monoclinic ordered In0.5Al0.5N (Pm), C substitutional on N (site 3 of 8), 1 in every 16 substituted
functional: MGGAC
calculated maximum bandgap in the neighbourhood of the Fermi energy: 0.791 eV
calculated occupied-unoccupied gap: 0.664 eV
experiment: In0.5Al0.5N (alloy, wurtzite, P63mc): optical gap = 2.56 eV (film, sputtered on sapphire, degenerate n-type 10^20-10^21 cm-3, Burstein-Moss shifted)

cubic AgCr4S8Zn (F-43m)
functional: PET-OMat-S (machine-learned potential)
G_VRH: 32.27 GPa
E_VRH: 85.59 GPa
c11: 117.7 GPa
c12: 64.19 GPa
c44: 36.57 GPa
polycrystalline Poisson's ratio ν (Hill average): 0.326

monoclinic ClRhTe (C2/m), freestanding sheet, 2L
functional: optB88-vdW
effective mass of electrons: 0.43 mₑ

monoclinic BiMnSe3 (010) surface (P2_1/m), d_slab = 7.3 Å
functional: MS1
WF: 4.50 eV

monoclinic Sc6SiTe5 (010) surface (C2/m), d_slab = 6.1 Å
functional: r2SCAN
calculated band gap: 0.00 eV

Bi2SSeI2 (Pm), sheet, 3 layers
functional: r2SCAN+D3(BJ)
calculated band gap: 1.64 eV

monoclinic Ag2S5Sr2Zr (010) surface (C2/m), d_slab = 3.9 Å
functional: r2SCAN
γ_surf: 0.45 J/m²

trigonal Hf4N6TiZr (P3), neutral antisite Zr on the Hf sublattice (site 2 of 2), supercell size: 36 atoms
functional: PBEsol
electronic DOS in a window of about ±0.4 eV centered on the Fermi energy: 0.272 states/eV per atom

1T-VSe2 (P-3m1), Zr substituting for V, 1 in 9
functional: r2SCAN+D3(BJ)
remark: not the ground state; doubtful
lattice parameter a: 3.389 Å
c lattice constant: 6.115 Å
doped-site bond distance d_avg, averaged over the 6 nearest neighbours: 2.619 Å
relative change in mean atomic volume: -0.324 %

CsThS2F (P21/m), (100) surface, 7.9 Å film
functional: SCAN
remark: doubtful: it includes the strain energy of another functional's geometry
γ_surf: 0.47 J/m²

monoclinic AlGa5N3Sb3 (Cm)
functional: PBEsol
remark: without LO-TO splitting
top zone-centre optical mode: 692 1/cm

orthorhombic AgHS (Aem2), freestanding sheet, 1L nanosheet
functional: GW (G₀W₀@r2SCAN)
calculated band gap: 3.75 eV

tetragonal Ag2MgPt5 (I4/mmm)
functional: PBEsol
c33: 252.0 GPa
c44: 86.58 GPa
polycrystalline Poisson's ratio ν (Hill average): 0.350
aggregate compressional wave velocity V_P: 4.191 km/s
transverse acoustic velocity v_T in polycrystalline form: 2.016 km/s
θ_D^el: 271.5 K

tetragonal Al3Ir2Rh (P4/mmm), neutral vacancy on the Ir sublattice, supercell size: 24 atoms
functional: OFR2
electronic DOS in a window of about ±0.4 eV centered on the Fermi energy: 0.273 states/eV per atom

monoclinic As4Ga6NSb (Cm), neutral H at an interstitial site, supercell size: 36 atoms
functional: vdW-DF3-opt2
electronic DOS in a window of about ±0.4 eV centered on the Fermi energy: 0.095 states/eV per atom

monoclinic ordered Hf0.6Zr0.4Se2 (C2/m), freestanding sheet, 2L
functional: HSE06+D3
average distance from each atom to its closest neighbor: 2.666 Å
thickness d from the bottommost to the topmost atom: 9.488 Å
average layer spacing d_avg: 6.340 Å

orthorhombic STeW (Imm2), freestanding sheet, 2L
functional: rVV10
directionally averaged hole effective mass (harmonic mean): 2.506 mₑ

tetragonal LaPd9Y2 (P4/mmm), Cu substitutional on Pd (site 2 of 4), 1 in every 18 substituted
functional: r2SCAN+rVV10
electronic DOS in a window of about ±0.4 eV centered on the Fermi energy: 0.270 states/eV per atom

trigonal ordered In0.5Al0.5P0.5Sb0.5 (11-20) surface (P3m1), d_slab = 10.6 Å
functional: PET-OMAD-S (machine-learned potential)
γ_surf: 0.44 J/m²

monoclinic ordered Hf3.5Zr0.5C2SO (Pm)
functional: r2SCAN
heat of formation: -1.72 eV atom⁻¹

monoclinic ordered CdGeP1.5As0.5 (C2)
functional: HSE06
calculated band gap: 1.39 eV

orthorhombic ordered La2TiN2Te1.5S0.5 (Amm2)
functional: HSE06
alloy formation enthalpy from the I4/mmm parent compounds La2TiN2S2 and La2TiN2Te2: 13.73 meV per atom

AcGaF6 (R-3m), (11-20) surface, 7.1 Å film
functional: r2SCAN+D4
IP: 9.57 eV

tetragonal Br4HgLi2 (P-42m), Sb substitutional on Hg, 1 in every 4 substituted
functional: PET-OMat-S (machine-learned potential)
energy of substitution: 1.07 eV